Simulation summary

Within HSE06 hybrid DFT, the (010) surface of Ge5SSeTe3 (space group Cm) (6.2 Å film) is found to have a theoretical lowest direct bandgap of 1.151 eV.
Within RPBE+D3, an atomically thin sheet of Bi2 S1 Se1 Te1 (space group R3m, no. 160) (2L) is found to have a theoretical lowest direct bandgap of 0.607 eV.
Within HSE06+D3(BJ), the bismuth orthovanadate(100) surface (space group P4/nbm, no. 125) (11.2 Å slab) is found to have a theoretical lowest direct bandgap of 2.801 eV.
The (110) surface of chalcopyrite AgGaS2 (space group I-42d) (7.9 Å film) was studied in PBE+rVV10L, where its theoretical lowest direct bandgap equals 1.802 eV. In experiments on bulk AgGaS2 (I-42d), the band gap is 2.64 eV (300 K, direct, absorption).
Within HSE06 hybrid DFT, an atomically thin sheet of ordered W0.5Mo0.5S0.5Te1.5 (space group C2/m, no. 12) (2L) is found to have a theoretical lowest direct bandgap of 1.427 eV.
Within HSE06@PBE, InGaSSe (space group Cm) is found to have a theoretical lowest direct bandgap of 1.550 eV.
Within DFT (PBEsol), the ordered In0.25Ga0.25Al0.5N(11-20) surface (space group P3m1, no. 156) (4.8 Å slab) is found to have a theoretical lowest direct bandgap of 1.065 eV.
Within DFT-LDA, the R8 germanium(11-20) surface (space group R-3, no. 148) (H-capped slab of thickness 12.5 Å) is found to have a theoretical lowest direct bandgap of 0.479 eV.